With PBEsol, we obtain for rhombohedral Al3NO3 (R-3m) (remark: without LO-TO splitting) a highest-frequency Γ mode without LO–TO splitting of 862 1/cm. With PBEsol, we obtain for rocksalt HfN ((001) in-plane biaxial strain of -2.4%) (remark: without LO-TO splitting) a highest-frequency Γ mode without LO–TO splitting of 584 1/cm. With PBEsol, we obtain for ZnSiN2 (R3m) (-0.75% uniaxial strain along [11-20]) (remark: without LO-TO splitting) a highest-frequency Γ mode without LO–TO splitting of 1002 1/cm. With PET-OMat-S (machine-learned potential), we obtain for cubic Al2PtTi (Fm-3m) (remark: without LO-TO splitting) a highest-frequency Γ mode without LO–TO splitting of 317 1/cm. Calculations on cubic InIrP (F-43m) with LDA (remark: without LO-TO splitting) yield a highest-frequency Γ mode without LO–TO splitting of 192 1/cm. With LDA, we obtain for cubic NbRuSb (F-43m) (with the lattice vectors of NbCoSb) (remark: without LO-TO splitting) a highest-frequency Γ mode without LO–TO splitting of 298 1/cm. Calculations on VHfSi2 (Pmmm) with LDA (remark: without LO-TO splitting) yield a highest-frequency Γ mode without LO–TO splitting of 390 1/cm. Calculations on hexagonal Ag3Al2In3 (P-6m2) with PET-MAD-S 1.6 (machine-learned potential) (remark: without LO-TO splitting) yield a highest-frequency Γ mode without LO–TO splitting of 232 1/cm.